Experimentally, PbCsBr3 (orthorhombic, Pnma) has a density of 4.86 g/cm³. orthorhombic PbCsBr3 in Cmcm, #63 was studied in DFT (r2SCAN), where its density equals 4.957 g/cm³, its mean distance to the nearest neighbour equals 3.162 Å, its lattice constant a equals 4.512 Å, its lattice constant b equals 14.82 Å, its lattice constant c equals 11.62 Å and its mean distance from Br to its 2 nearest neighbours equals 3.048 Å.
Within r²SCAN+D3(BJ), a 2D sheet of trigonal TeP2O6F2 in P-3, #147 (layer number N = 1) is found to have a cleavage energy of 0.19 J/m2.
Within hybrid DFT (HSE06), rhombohedral Au3Ba2 in R-3m, #166 (remark: doubtful: it includes the strain energy of another functional's geometry) is found to have an energy of formation of -0.69 eV/atom.
A Cd(Zn) center in orthorhombic SnZnCu2S4 in Pmn2_1, #31 (substitution level 1/4) was studied in r²SCAN50 (remark: doubtful), where its calculated widest gap near the Fermi level equals 3.932 eV.
A Ga(Zn) center in tetragonal ZnRh2Ta in I4/mmm, #139 (substitution level 1/8) was studied in DFT-PBEsol, where its density of states within about 0.4 eV of the Fermi level equals 0.338 states/eV per atom.
Within hybrid DFT (HSE06), orthorhombic Al12Ru3Fe in Amm2, #38 is found to have a calculated band gap of 0.46 eV.
Within hybrid DFT (HSE06), a Hg(In) center (site 2 of 3) in monoclinic In3Sc3YN7 in Cm, #8 (substitution level 1/9) is found to have a calculated widest gap near the Fermi level of 2.425 eV and a calculated gap between filled and empty levels of 0.000 eV.
A neutral Ru-on-Al antisite (next to 10 Al and 1 Ru) in RuNiAl12 in Amm2 (42-atom cell, from the pure elements) was studied in PET-OMAD-S (machine-learned potential), where its defect formation energy equals -1.49 eV.
Within MACE-MPA-0 (machine-learned potential), a H(O) center in rock-salt CaO in Fm-3m, #225 (substitution level 1/27) is found to have a substitution energy of 4.62 eV.
Within r²SCAN+SOC, the (100) tetragonal Rh2YB2C surface in I4/mmm, #139 (d_slab = 3.7 Å) is found to have a density of states within about 0.2 eV of the Fermi level of 0.376 states/eV per atom.
Within PET-OMAD-S (machine-learned potential), tetragonal Au4Pd in I4/m, #87 is found to have a shear modulus (Hill average) of 31.17 GPa, a Young's modulus (Hill average) of 88.19 GPa, an elastic constant C11 of 206.5 GPa, an elastic constant C12 of 151.0 GPa, an elastic constant C13 of 158.3 GPa and an elastic constant C33 of 197.9 GPa.
the (11-20) rhombohedral CoRh3Ru3 surface in R3m, #160 (d_slab = 4.0 Å) was studied in DFT-PBEsol, where its surface energy equals 2.94 J/m2.
the (11-20) trigonal SnIn6Ba2 surface in P-3m1, #164 (d_slab = 13.5 Å) was studied in DFT-PBEsol, where its density of states within about 0.2 eV of the Fermi level equals 0.433 states/eV per atom.
Within DFT (r2SCAN), the (100) surface of InB4Sb5 in Imm2 (5.6 Å film) is found to have a calculated band gap of 0.00 eV.
Within r²SCAN+D4, the (11-20) rhombohedral Zn2CdS2Se surface in R3m, #160 (d_slab = 7.9 Å) is found to have an ionization energy of 6.15 eV.
Within DFT (r2SCAN), Re substituting for Mn in Mn3Pt in Pm-3m (1 in 24) (remark: doubtful) is found to have a density of states within about 0.4 eV of the Fermi level of 0.892 states/eV per atom, a spin polarisation near the Fermi level of 7.45 % and a largest spin moment on one atom of 3.534 μB.
Within BEEF-vdW, hexagonal Ni3Mo in P6_3/mmc, #194 (remark: doubtful: it includes the strain energy of another functional's geometry) is found to have an energy of formation of -0.01 eV/atom.
monoclinic Au5Ni3Co2Fe2 in Cm, #8 was studied in DFT-PBEsol, where its energy of formation equals 0.13 eV/atom.
Within EAM (force field), Co2Pt4AuCu in P4mm is found to have an elastic constant C44 of 69.26 GPa and a Poisson's ratio (Hill average) of 0.388.
Within DFT (r2SCAN), the (11-20) hexagonal HfN surface in P6_3/mmc, #194 (d_slab = 4.7 Å) is found to have a mean distance to the nearest neighbour of 2.117 Å, a distance between the film's outermost nuclei of 3.170 Å and a shortest distance between two atoms of 2.058 Å.
Within GAM, a Hg(Al) center (next to 9 Al and 3 Pt) in rhombohedral Al3Cu3Pt in R3m, #160 (substitution level 1/12) is found to have a density of states within about 0.4 eV of the Fermi level of 0.347 states/eV per atom.
Within DFT (r2SCAN), the (11-20) monoclinic AuPd2Pt surface in C2/m, #12 (d_slab = 8.3 Å) is found to have a mean distance to the nearest neighbour of 2.703 Å, a distance between the film's outermost nuclei of 7.178 Å and a shortest distance between two atoms of 2.580 Å.
Within DFT-PBEsol, trigonal PbAl2La2Ge3 in P3m1, #156 is found to have a density of states within about 0.4 eV of the Fermi level of 0.518 states/eV per atom, a shear modulus (Hill average) of 20.04 GPa, a Young's modulus (Hill average) of 54.43 GPa, a highest zone-centre vibration of the computed cell of 285.8 cm⁻¹, an energy of mixing from LaAlGe2 and LaAlPb2 in the P-3m1 structure of 39.43 meV/atom and a Poisson's ratio (Hill average) of 0.358.
When AgInTe2 (I-42d) is measured, a = 6.42, c = 12.59 Å (chalcopyrite, 298 K) and the density is 6.08 g/cm³ (chalcopyrite). AgInTe2 in I-42d was studied in DFT (r2SCAN), where its lattice constant a equals 6.515 Å, its lattice constant c equals 12.84 Å, its density equals 5.825 g/cm³, its mean distance to the nearest neighbour equals 2.801 Å and its mean distance from Te to its 4 nearest neighbours equals 2.807 Å.
Within r²SCAN+D3(BJ), monoclinic ScTeS2 in P2_1/m, #11 is found to have a mean distance from S to its 5 nearest neighbours of 2.733 Å.
Within DFT (r2SCAN), the (110) tetragonal Cu4As surface in I4/m, #87 (d_slab = 12.3 Å) (remark: doubtful: it includes the strain energy of another functional's geometry) is found to have a surface energy of 1.44 J/m2.
Hg substituting for Ga in LaPdGa in P-6m2 (1 in 12) was studied in hybrid DFT (HSE06), where its substitution energy equals 0.40 eV.
Within rev-vdW-DF2, a neutral Cu-on-Pd antisite in PdCu2In in P4/mmm (32-atom cell) is found to have a density of states within about 0.4 eV of the Fermi level of 0.366 states/eV per atom.
Within hybrid DFT (HSE06), the (100) tetragonal Zn2Ag2Ca surface in I4/mmm, #139 (d_slab = 4.2 Å) is found to have a work function of 3.67 eV.
Within DFT-PBEsol, the (10-10) trigonal Al2Pd3Hf surface in P-3m1, #164 (d_slab = 7.7 Å) is found to have a density of states within about 0.2 eV of the Fermi level of 0.558 states/eV per atom.
Within hybrid DFT (HSE06), a v(Ir)^{×} center (next to 10 Ir and 2 Nb) in tetragonal Ir8Nb in I4/mmm, #139 (Nb-rich limit, 27-atom supercell) (remark: doubtful: it includes the strain energy of another functional's geometry) is found to have a defect formation energy of 2.42 eV.
A Mo(Sb) center in tetragonal Sc2SbO2 in I4/mmm, #139 (substitution level 1/5) was studied in DFT (LDA) (remark: doubtful: it includes the strain energy of another functional's geometry), where its substitution energy equals 3.66 eV.